Within PET-OMAD-S (machine-learned potential), Ta6NbWC4N4 in Fmm2 is found to have a transverse speed of sound in a polycrystal of 3.635 km/s and an elastic Debye temperature of 542.6 K.
Within hybrid DFT (HSE06), Pt substituting for Pd (site 2 of 3) in Zr3Pd4 in R-3 (1 in 16) is found to have a density of states within about 0.4 eV of the Fermi level of 0.508 states/eV per atom.